Simulation summary

A pair made of Ga on the Ge site and Si on the Ge site in argutite (GeO₂) (charge +1, spin 1, about Cs symmetry, nucleus: O with 1 Si at 1.83 Å and 2 Ge at 1.92 Å, 4.86 Å from the atom with the most spin, mean of 2 alike) was studied in DFT-HSE06, where its ¹⁷O principal hyperfine coupling constant (smallest in magnitude) equals -0.09 MHz, its intermediate-magnitude principal value of the ¹⁷O hyperfine tensor equals 0.16 MHz, its largest-magnitude principal value of the ¹⁷O hyperfine tensor equals -15.6 MHz and its core-polarisation term of the isotropic ¹⁷O HFCC equals 4.29 MHz. A pair made of N on the O site and a Ga interstitial in monoclinic Ga₂O₃ (charge +1, spin 1/2, on the O site with 3 Ga at a mean 1.87 Å, about Cs symmetry, nucleus: O with 3 Ga at 1.84 to 1.98 Å, 3.08 Å from the atom with the most spin, mean of 2 alike) was studied in DFT-HSE06 (remark: this charge is never the stable one), where its ¹⁷O principal hyperfine coupling constant (smallest in magnitude) equals -65.6 MHz, its intermediate-magnitude principal value of the ¹⁷O hyperfine tensor equals -65.8 MHz, its largest-magnitude principal value of the ¹⁷O hyperfine tensor equals -101 MHz and its core-polarisation term of the isotropic ¹⁷O HFCC equals 8.59 MHz. A pair made of F on the O site and the Mg vacancy in cubic MgO in Fm-3m (charge +2, spin 3/2, about C2v symmetry, nucleus: O with 6 Mg at 2.08 to 2.14 Å, 5.12 Å from the atom with the most spin, mean of 2 alike) was studied in DFT-HSE06 (remark: HSE06, which gave the structure, may spread the hole too far), where its ¹⁷O principal hyperfine coupling constant (smallest in magnitude) equals 1.07 MHz, its intermediate-magnitude principal value of the ¹⁷O hyperfine tensor equals 1.11 MHz, its largest-magnitude principal value of the ¹⁷O hyperfine tensor equals -4.21 MHz and its core-polarisation term of the isotropic ¹⁷O HFCC equals 1.41 MHz. Within DFT-HSE06, a pair made of F on the O site and Nb on the Hf site in monoclinic HfO₂ (charge 0, spin 1, on the O site with 3 Hf at a mean 2.08 Å, about C1 symmetry, nucleus: O with 3 Hf at 2.12 to 2.22 Å and 1 Nb at 2.17 Å, 2.17 Å from the atom with the most spin) is found to have a ¹⁷O principal hyperfine coupling constant (smallest in magnitude) of 0.15 MHz, an intermediate-magnitude principal value of the ¹⁷O hyperfine tensor of 1.41 MHz, a largest-magnitude principal value of the ¹⁷O hyperfine tensor of 5.35 MHz and a core-polarisation term of the isotropic ¹⁷O HFCC of 1.04 MHz. Os on the Al site in α-Al₂O₃ (charge 0, spin 1/2, about C3 symmetry, nucleus: O with 4 Al at 1.84 to 1.99 Å, 4.39 Å from the atom with the most spin, mean of 3 alike) was studied in DFT-HSE06, where its ¹⁷O principal hyperfine coupling constant (smallest in magnitude) equals -1.08 MHz, its intermediate-magnitude principal value of the ¹⁷O hyperfine tensor equals -1.09 MHz, its largest-magnitude principal value of the ¹⁷O hyperfine tensor equals -2.13 MHz and its core-polarisation term of the isotropic ¹⁷O HFCC equals 0.16 MHz. Within DFT-HSE06, a pair made of Al on the In site and N on the O site in cubic In₂O₃ (charge +2, spin 1/2, on the In site with 6 O at a mean 2.19 Å, about C1 symmetry, nucleus: O with 1 N at 1.37 Å and 2 In at 2.28 to 2.36 Å, 1.37 Å from the atom with the most spin) is found to have a ¹⁷O principal hyperfine coupling constant (smallest in magnitude) of 13.8 MHz, an intermediate-magnitude principal value of the ¹⁷O hyperfine tensor of 17.2 MHz, a largest-magnitude principal value of the ¹⁷O hyperfine tensor of -95.1 MHz and a core-polarisation term of the isotropic ¹⁷O HFCC of 29.4 MHz. A pair made of Sc on the Zr site and H in an interstitial position in m-ZrO₂ (charge +1, spin 1/2, about C1 symmetry, nucleus: O with 3 Zr at 2.06 to 2.17 Å, 2.8 Å from the atom with the most spin) was studied in DFT-HSE06 (remark: a lower, rearranged state exists), where its ¹⁷O principal hyperfine coupling constant (smallest in magnitude) equals 0.62 MHz, its intermediate-magnitude principal value of the ¹⁷O hyperfine tensor equals 0.84 MHz, its largest-magnitude principal value of the ¹⁷O hyperfine tensor equals -12.9 MHz and its core-polarisation term of the isotropic ¹⁷O HFCC equals 3.73 MHz. Within DFT-HSE06, a pair made of O on the As site and Sn on the Ga site in cubic GaAs (charge +1, spin 1/2, about C3v symmetry, nucleus: O with 3 Ga at 2.02 to 2.03 Å, part of the defect, 2.97 Å from the atom with the most spin) (remark: this charge is never the stable one) is found to have a ¹⁷O principal hyperfine coupling constant (smallest in magnitude) of -71.2 MHz, an intermediate-magnitude principal value of the ¹⁷O hyperfine tensor of -71.2 MHz, a largest-magnitude principal value of the ¹⁷O hyperfine tensor of -103 MHz and a core-polarisation term of the isotropic ¹⁷O HFCC of 8.12 MHz. Cr on Hf's site in HfZrO4 in Pc (polar orthorhombic phase, Hf and Zr in alternate (001) planes, charge 0, spin 1, about C1 symmetry, nucleus: O with 1 Cr at 1.97 Å, 2 Zr at 2.15 to 2.28 Å and 1 Hf at 2.40 Å, 1.97 Å from the atom with the most spin) was studied in DFT-HSE06, where its ¹⁷O principal hyperfine coupling constant (smallest in magnitude) equals -1.88 MHz, its intermediate-magnitude principal value of the ¹⁷O hyperfine tensor equals 2.34 MHz, its largest-magnitude principal value of the ¹⁷O hyperfine tensor equals 12.9 MHz and its core-polarisation term of the isotropic ¹⁷O HFCC equals -2.88 MHz. C on N's site next to O on N's site in BN in F-43m (charge +1, spin 1/2, about C1 symmetry, nucleus: O with 4 B at 1.61 to 1.67 Å, part of the defect, 2.58 Å from the atom with the most spin) was studied in DFT-HSE06, where its ¹⁷O principal hyperfine coupling constant (smallest in magnitude) equals 0.20 MHz, its intermediate-magnitude principal value of the ¹⁷O hyperfine tensor equals 1.01 MHz, its largest-magnitude principal value of the ¹⁷O hyperfine tensor equals 1.63 MHz and its core-polarisation term of the isotropic ¹⁷O HFCC equals 0.25 MHz. Within DFT-HSE06, Rh on the Ti site in antiferrodistortive SrTiO₃ (charge +1, spin 1, about C1 symmetry, nucleus: O with 1 Rh at 1.95 Å, 1 Ti at 2.02 Å and 3 Sr at 2.69 to 2.77 Å, 1.95 Å from the atom with the most spin, mean of 2 alike) (remark: some of the distortion may be the host's own) is found to have a ¹⁷O principal hyperfine coupling constant (smallest in magnitude) of 2.45 MHz, an intermediate-magnitude principal value of the ¹⁷O hyperfine tensor of 4.44 MHz, a largest-magnitude principal value of the ¹⁷O hyperfine tensor of -12.4 MHz and a core-polarisation term of the isotropic ¹⁷O HFCC of 2.95 MHz. Within DFT-HSE06, a pair made of Si on the Y site and the Y vacancy in cubic Y₂O₃ (charge -1, spin 1/2, on the Y site with 6 O at a mean 2.28 Å and the Y site with 6 O at a mean 2.28 Å, about C1 symmetry, nucleus: O with 2 Y at 2.19 to 2.21 Å, with the most spin) (remark: this charge is never the stable one) is found to have a ¹⁷O principal hyperfine coupling constant (smallest in magnitude) of 89.9 MHz, an intermediate-magnitude principal value of the ¹⁷O hyperfine tensor of 93.0 MHz, a largest-magnitude principal value of the ¹⁷O hyperfine tensor of -295 MHz and a core-polarisation term of the isotropic ¹⁷O HFCC of 110 MHz. Within DFT-HSE06, a pair made of Ag on the Zn site and H in an interstitial position in wurtzite ZnO in P6₃mc (charge +1, spin 1/2, about Cs symmetry, nucleus: O with 4 Zn at 1.99 to 2.00 Å, 2.99 Å from the atom with the most spin) (remark: sensitive to the k-mesh) is found to have a ¹⁷O principal hyperfine coupling constant (smallest in magnitude) of -1.98 MHz, an intermediate-magnitude principal value of the ¹⁷O hyperfine tensor of -2.07 MHz, a largest-magnitude principal value of the ¹⁷O hyperfine tensor of -7.19 MHz and a core-polarisation term of the isotropic ¹⁷O HFCC of 1.23 MHz. A pair made of P on the Si site and Ti on the Hf site in zircon-type HfSiO₄ (charge 0, spin 1/2, about C2v symmetry, nucleus: O with 1 P at 1.52 Å, 1 Hf at 2.16 Å and 1 Ti at 2.62 Å, 2.62 Å from the atom with the most spin, mean of 2 alike) was studied in DFT-HSE06, where its ¹⁷O principal hyperfine coupling constant (smallest in magnitude) equals -11.0 MHz, its intermediate-magnitude principal value of the ¹⁷O hyperfine tensor equals -11.0 MHz, its largest-magnitude principal value of the ¹⁷O hyperfine tensor equals -15.0 MHz and its core-polarisation term of the isotropic ¹⁷O HFCC equals 0.45 MHz. Cr on the Ti site in anatase TiO₂ (charge -1, spin 3/2, about D2d symmetry, nucleus: O with 2 Ti at 1.90 to 1.91 Å and 1 Cr at 1.98 Å, 1.98 Å from the atom with the most spin, mean of 2 alike) was studied in DFT-HSE06, where its ¹⁷O principal hyperfine coupling constant (smallest in magnitude) equals -0.70 MHz, its intermediate-magnitude principal value of the ¹⁷O hyperfine tensor equals 1.41 MHz, its largest-magnitude principal value of the ¹⁷O hyperfine tensor equals 4.13 MHz and its core-polarisation term of the isotropic ¹⁷O HFCC equals 0.08 MHz. Within DFT-HSE06, a pair made of P on the Si site and the Zr vacancy in zircon (ZrSiO₄) (charge 0, spin 1/2, about C1 symmetry, nucleus: O with 1 Si at 1.63 Å and 2 Zr at 2.13 to 2.33 Å, 2.76 Å from the atom with the most spin) (remark: this charge is never the stable one) is found to have a ¹⁷O principal hyperfine coupling constant (smallest in magnitude) of -0.60 MHz, an intermediate-magnitude principal value of the ¹⁷O hyperfine tensor of -0.74 MHz, a largest-magnitude principal value of the ¹⁷O hyperfine tensor of -17.4 MHz and a core-polarisation term of the isotropic ¹⁷O HFCC of 4.36 MHz. Within DFT-HSE06, In on the Sn site in cassiterite (SnO₂) (charge +1, spin 1, about C2v symmetry, nucleus: O with 2 Sn at 2.17 to 2.18 Å and 1 In at 2.31 Å, with the most spin, mean of 2 alike) is found to have a ¹⁷O principal hyperfine coupling constant (smallest in magnitude) of 39.8 MHz, an intermediate-magnitude principal value of the ¹⁷O hyperfine tensor of 40.5 MHz, a largest-magnitude principal value of the ¹⁷O hyperfine tensor of -158 MHz and a core-polarisation term of the isotropic ¹⁷O HFCC of 56.8 MHz. Within DFT-HSE06, a pair made of Ga on the Si site and Mg on the Si site in α-quartz SiO₂ in P3₂21 (charge 0, spin 1/2, about C1 symmetry, nucleus: O with 1 O at 1.33 Å and 1 Si at 1.72 Å, 1.33 Å from the atom with the most spin) is found to have a ¹⁷O principal hyperfine coupling constant (smallest in magnitude) of 26.3 MHz, an intermediate-magnitude principal value of the ¹⁷O hyperfine tensor of 30.9 MHz, a largest-magnitude principal value of the ¹⁷O hyperfine tensor of -150 MHz and a core-polarisation term of the isotropic ¹⁷O HFCC of 46.9 MHz.